Computed values

Crystal	Symmetry	Functional	Result
monoclinic Ba4IrI2Br	P2/m, no. 10	r2SCAN+rVV10	Ba–Ir nearest-neighbor distance 2.90 Å; Ba–Br nearest-neighbor distance 3.31 Å; Ba–I nearest-neighbor distance 3.49 Å
monoclinic La2AuGe2	C2/m, no. 12	r2SCAN	nearest-neighbour spacing d(Ge–Ge) 2.49 Å; Au–Ge nearest-neighbor distance 2.60 Å; La–Ge nearest-neighbor distance 3.17 Å
trigonal FrPtIO6	P312, no. 149	r2SCAN	I–O nearest-neighbor distance 1.91 Å; Pt–O nearest-neighbor distance 2.01 Å; Fr–O nearest-neighbor distance 3.11 Å
cubic Sc6Mg23	Fm-3m, no. 225	r2SCAN	nearest-neighbour spacing d(Mg–Mg) 2.84 Å; Sc–Mg nearest-neighbor distance 3.26 Å
tetragonal Fe2TiSn	P4/mmm, no. 123	r2SCAN	Fe–Sn nearest-neighbor distance 2.78 Å; Fe–Ti nearest-neighbor distance 2.78 Å
orthorhombic BaCeCuSeS2	Cmcm, no. 63	r2SCAN+rVV10	Cu–S nearest-neighbor distance 2.32 Å; Cu–Se nearest-neighbor distance 2.53 Å; Ce–S nearest-neighbor distance 2.86 Å; Ba–S nearest-neighbor distance 3.21 Å
rhombohedral Pd3Te2Se6	R-3, no. 148	r2SCAN	nearest-neighbour spacing d(Se–Se) 2.36 Å; Pd–Se nearest-neighbor distance 2.63 Å; Pd–Te nearest-neighbor distance 2.67 Å
orthorhombic Sc5RhPt2	Pbam, no. 55	r2SCAN	Sc–Rh nearest-neighbor distance 2.52 Å; Sc–Pt nearest-neighbor distance 2.62 Å
KZr2Te4	C2/m	r2SCAN+rVV10	Zr–Te nearest-neighbor distance 2.91 Å; K–Te nearest-neighbor distance 3.46 Å
triclinic C18H8BrCl2F3N4	P-1, no. 2	r2SCAN+rVV10	C–Br nearest-neighbor distance 1.89 Å
orthorhombic Nb12PtSn3	Pmmm, no. 47	r2SCAN	nearest-neighbour spacing d(Nb–Nb) 2.47 Å; Nb–Pt nearest-neighbor distance 2.90 Å; Nb–Sn nearest-neighbor distance 2.91 Å
tetragonal Sr2PtAl7	P-4m2, no. 115	r2SCAN	nearest-neighbour spacing d(Al–Al) 2.58 Å; Pt–Al nearest-neighbor distance 2.58 Å; Sr–Al nearest-neighbor distance 3.33 Å
HfTi2Al3	Cmmm	r2SCAN	nearest-neighbour spacing d(Ti–Ti) 2.78 Å; nearest-neighbour spacing d(Al–Al) 2.83 Å; Ti–Al nearest-neighbor distance 2.83 Å; Hf–Al nearest-neighbor distance 2.89 Å
monoclinic VCr6Mn2	C2/m, no. 12	r2SCAN	nearest-neighbour spacing d(Cr–Cr) 2.45 Å; Cr–Mn nearest-neighbor distance 2.55 Å; V–Mn nearest-neighbor distance 2.57 Å
cubic CuAlSi	F-43m, no. 216	r2SCAN	Cu–Al nearest-neighbor distance 2.43 Å; Cu–Si nearest-neighbor distance 2.43 Å
cubic Hf3Co6Si2	Im-3m, no. 229	r2SCAN	Co–Si nearest-neighbor distance 2.35 Å; Hf–Co nearest-neighbor distance 2.63 Å
rhombohedral Li2Ga3SbO8	R-3m, no. 166	r2SCAN	Ga–O nearest-neighbor distance 1.96 Å; Li–O nearest-neighbor distance 1.98 Å; Sb–O nearest-neighbor distance 2.00 Å
monoclinic C10H6N2S2	C2/c, no. 15	r2SCAN+rVV10	C–H nearest-neighbor distance 1.08 Å; C–N nearest-neighbor distance 1.33 Å; nearest-neighbour spacing d(C–C) 1.39 Å; C–S nearest-neighbor distance 1.76 Å
tetragonal Mg4Ag3Al	P4/mmm, no. 123	r2SCAN	Mg–Ag nearest-neighbor distance 2.83 Å; Mg–Al nearest-neighbor distance 2.93 Å
GdNi4B	P6/mmm	r2SCAN	Ni–B nearest-neighbor distance 2.03 Å; nearest-neighbour spacing d(Ni–Ni) 2.47 Å; Gd–Ni nearest-neighbor distance 2.87 Å
cubic ScRuGa3	Pm-3m, no. 221	r2SCAN	Ru–Ga nearest-neighbor distance 2.60 Å; nearest-neighbour spacing d(Ga–Ga) 2.72 Å; Sc–Ga nearest-neighbor distance 2.82 Å
monoclinic KSc5Po8	C2/m, no. 12	r2SCAN+rVV10	Sc–Po nearest-neighbor distance 2.93 Å; K–Po nearest-neighbor distance 3.90 Å
orthorhombic HfMnIr2	Pmmm, no. 47	r2SCAN	Mn–Ir nearest-neighbor distance 2.71 Å; Hf–Ir nearest-neighbor distance 2.78 Å
tetragonal BaTl2Sb	P4mm, no. 99	r2SCAN+rVV10	Tl–Sb nearest-neighbor distance 3.21 Å; Ba–Sb nearest-neighbor distance 3.52 Å
rhombohedral PrGa3(BO3)4	R32, no. 155	r2SCAN	B–O nearest-neighbor distance 1.36 Å; Ga–O nearest-neighbor distance 1.92 Å; Pr–O nearest-neighbor distance 2.41 Å
tetragonal Ba2Pt	P42/mnm, no. 136	r2SCAN	Ba–Pt nearest-neighbor distance 3.15 Å
BiFeO3	R-3	r2SCAN+U	Fe–O nearest-neighbor distance 2.01 Å; Bi–O nearest-neighbor distance 2.09 Å
monoclinic Na2CaPuCl8	P2/m, no. 10	r2SCAN+U	Pu–Cl nearest-neighbor distance 2.60 Å; Ca–Cl nearest-neighbor distance 2.62 Å; Na–Cl nearest-neighbor distance 2.68 Å
Ba2Pd4Zn3Ga	P-4m2	r2SCAN	Pd–Ga nearest-neighbor distance 2.57 Å; Pd–Zn nearest-neighbor distance 2.57 Å; Ba–Pd nearest-neighbor distance 3.38 Å
RaYCuCoO5	P4/nmm	r2SCAN+U	Co–O nearest-neighbor distance 1.78 Å; Cu–O nearest-neighbor distance 1.97 Å; Y–O nearest-neighbor distance 2.40 Å; Ra–O nearest-neighbor distance 2.77 Å
cubic Li6NBr3	Fm-3m, no. 225	r2SCAN	Li–N nearest-neighbor distance 1.89 Å; Li–Br nearest-neighbor distance 2.59 Å
monoclinic RbAsSe3	P21, no. 4	r2SCAN+rVV10	As–Se nearest-neighbor distance 2.28 Å; nearest-neighbour spacing d(Se–Se) 2.33 Å; Rb–Se nearest-neighbor distance 3.52 Å